compound  space group  case  functional  result
HfSn2O4  P42/mbc  N on O's site  the study of a defect (r²SCAN, against HSE06's band edges, with one trapped carrier's self-interaction removed)  defect's formation energy in mid-gap, under the growth that favours it 1.62 eV
Na₂TlVO₄  I4̄2m  oxygen-site nitrogen  the study of a defect (r²SCAN, against HSE06's band edges, with one trapped carrier's self-interaction removed)  defect's formation energy in mid-gap, under the growth that favours it 2.74 eV; peak energy of the acceptor's emission 1.92 eV
Ba₃In₂Te₄  P3̄m1  tellurium vacancy  the study of a defect (r²SCAN+rVV10, against HSE06's band edges)  defect's formation energy in mid-gap, under the growth that favours it 2.26 eV
forsterite (Mg2SiO4)  Pnma  interstitial Na  the study of a defect (r²SCAN, against HSE06's band edges, with one trapped carrier's self-interaction removed)  defect's formation energy in mid-gap, under the growth that favours it 0.89 eV; mid-gap cost of interstitial Na from its element 0.43 eV
NiW₅Mo₂S₁₄  P1  hydrogen interstitial  the study of a defect (r²SCAN+rVV10, against HSE06's band edges)  defect's formation energy in mid-gap, under the growth that favours it 1.98 eV
HfSiO₄  I4₁/amd  oxygen-site nitrogen  the study of a defect (r²SCAN, against HSE06's band edges)  defect's formation energy in mid-gap, under the growth that favours it 1.32 eV
Y₃GaO₆  Cmc2₁  oxygen-site nitrogen  the study of a defect (r²SCAN, against HSE06's band edges)  defect's formation energy in mid-gap, under the growth that favours it 1.95 eV
ordered BeTe₀.₅Se₀.₅  Cmmm  selenium-site arsenic  the study of a defect (r²SCAN+rVV10, against HSE06's band edges)  defect's formation energy in mid-gap, under the growth that favours it -0.04 eV
Ge₃I₄Br₂  P3̄m1  iodine-site tellurium  the study of a defect (r²SCAN+rVV10, against HSE06's band edges, with one trapped carrier's self-interaction removed)  defect's formation energy in mid-gap, under the growth that favours it 0.10 eV
ordered Ga₀.₅Al₁.₅O₃  Pna2₁  chlorine interstitial  the study of a defect (r²SCAN, against HSE06's band edges)  defect's formation energy in mid-gap, under the growth that favours it 7.86 eV; mid-gap cost of interstitial Cl from its element 6.66 eV
CuAlSi₂P₄  I4̄  hydrogen interstitial  the study of a defect (r²SCAN, against HSE06's band edges)  defect's formation energy in mid-gap, under the growth that favours it 1.67 eV
orthorhombic CaTa₂O₆  -  hydrogen interstitial  the study of a defect (r²SCAN, against HSE06's band edges)  defect's formation energy in mid-gap, under the growth that favours it -0.26 eV
Sn₃Ta₂O₈  C2/c  oxygen-site nitrogen  the study of a defect (r²SCAN+rVV10, against HSE06's band edges, with one trapped carrier's self-interaction removed)  defect's formation energy in mid-gap, under the growth that favours it 2.00 eV
CaGeO3 wollastonite  P-1  interstitial H  the study of a defect (r²SCAN, against HSE06's band edges)  defect's formation energy in mid-gap, under the growth that favours it 0.13 eV
LaCu₃S₃  R3̄c  hydrogen interstitial  the study of a defect (r²SCAN, against HSE06's band edges)  defect's formation energy in mid-gap, under the growth that favours it 1.23 eV
BaLa₂Al₂TiO₉  P3c1  silver interstitial  the study of a defect (r²SCAN, against HSE06's band edges)  defect's formation energy in mid-gap, under the growth that favours it 6.89 eV; mid-gap cost of interstitial Ag from its element 6.89 eV